According to r²SCAN+D3(BJ), a sheet of TeSe2 (space group C2/m) (4 layers) has a harmonic mean of the directional hole effective masses of 0.217 m_0.
At the r²SCAN level, Hf2 N2 O3 Ti1 (space group Amm2) shows a harmonic mean of the directional hole effective masses of 0.980 m_0.
At the BEEF-vdW level, Cd2 P2 Ra1 (space group P-3m1) shows a harmonic mean of the directional hole effective masses of 0.157 m_0.
According to r²SCAN+rVV10+SOC, ordered HfS1.4Se0.6 (space group Cm) has a harmonic mean of the directional hole effective masses of 0.395 m_0.
According to r²SCAN+SOC, ordered Ga0.4Al0.6As0.8Sb0.2 (space group Imm2) has a harmonic mean of the directional hole effective masses of 0.190 m_0.
According to MS1, Ba4 Ca5 Se3 Te6 (space group C2) has a harmonic mean of the directional hole effective masses of 0.453 m_0.
According to r²SCAN, Cu3 S1 Se3 Ta1 (space group R3m) has a harmonic mean of the directional hole effective masses of 0.647 m_0, a G_H of 24.40 GPa, an aggregate Young's modulus Y (VRH) of 60.45 GPa, an elastic modulus C11 of 71.77 GPa, an elastic modulus C12 of 21.27 GPa and an elastic modulus C13 of 24.55 GPa.
At the mBEEF level, Ba3 La2 O9 Y2 (space group R3) shows a harmonic mean of the directional hole effective masses of 1.428 m_0.
At the HSE level, Ag1 Fr2 Na1 S2 (space group C2/m) shows a harmonic mean of the directional hole effective masses of 1.189 m_0.
At the r²SCAN+D3(BJ)-ATM level, Al3 B5 N5 P3 (space group Cm) shows a harmonic mean of the directional hole effective masses of 0.467 m_0.
According to optB88-vdW, Cl1 F2 Ge1 K1 (space group P21/m) (remark: doubtful) has a harmonic mean of the directional hole effective masses of 0.883 m_0.
At the optB88-vdW level, CaMg3Nb2N6 (space group P1) shows a harmonic mean of the directional hole effective masses of 0.663 m_0 and a mixing enthalpy with respect to C2/c Ca2NbN3 and C2/c Mg2NbN3 of 27.41 meV per atom.
At the r²SCAN level, Ag2 Be1 S4 Sn1 (space group I-4) shows a harmonic mean of the directional hole effective masses of 0.636 m_0.
According to r²SCAN+rVV10, ordered WTe1.5S0.5 (space group Cm) has a harmonic mean of the directional hole effective masses of 1.356 m_0, a G_H of 32.51 GPa, an aggregate Young's modulus Y (VRH) of 77.46 GPa, a mixing enthalpy with respect to P63/mmc WS2 and P63/mmc WTe2 of 34.36 meV per atom and a Poisson's ratio from the Hill-averaged bulk and shear moduli of 0.192.
According to r²SCAN+D3(BJ)-ATM, F2 O6 P2 Zr1 (space group P-3m1) (remark: doubtful) has a harmonic mean of the directional hole effective masses of 2.227 m_0.
According to r²SCAN, ordered Al0.5Ga0.5PTe2Se2 (space group P1) (remark: doubtful) has a harmonic mean of the directional hole effective masses of 0.532 m_0.
According to sX-LDA, Ac1 Cs1 S1 Se1 (space group R3m) (remark: doubtful) has a harmonic mean of the directional hole effective masses of 0.913 m_0.
At the GGA-PBEsol level, ordered In0.2Ga0.8P0.4As0.6 (space group I-4m2) shows a harmonic mean of the directional hole effective masses of 0.103 m_0, a G_H of 42.17 GPa, an aggregate Young's modulus Y (VRH) of 105.7 GPa, an elastic modulus C11 of 135.1 GPa and an elastic modulus C12 of 26.35 GPa.
At the GGA-PBEsol level, PbRuO3 (space group P21/m) (remark: doubtful) shows a harmonic mean of the directional hole effective masses of 1.720 m_0.
According to r²SCAN+SOC, BaTlSb (space group P63mc) has a harmonic mean of the directional hole effective masses of 0.336 m_0.
At the r²SCAN level, ordered In0.25Al0.75Sb (space group P1) shows a harmonic mean of the directional hole effective masses of 0.180 m_0.
According to r²SCAN, ordered In0.2Ga0.4Al0.4Sb (space group Cm) has a harmonic mean of the directional hole effective masses of 0.131 m_0.
According to GGA-PBEsol, Cs1 Ga1 Hg2 Te4 (space group I222) has a harmonic mean of the directional hole effective masses of 0.748 m_0, a G_H of 7.16 GPa, an aggregate Young's modulus Y (VRH) of 18.37 GPa, a Poisson's ratio from the Hill-averaged bulk and shear moduli of 0.283 and a polycrystalline longitudinal sound velocity of 1.953 km s⁻¹.
At the GGA-PBEsol level, BaSrPtO3 (space group C2/m) shows a harmonic mean of the directional hole effective masses of 1.506 m_0, a G_H of 52.01 GPa, an aggregate Young's modulus Y (VRH) of 134.2 GPa, a Poisson's ratio from the Hill-averaged bulk and shear moduli of 0.291 and a polycrystalline longitudinal sound velocity of 4.669 km s⁻¹.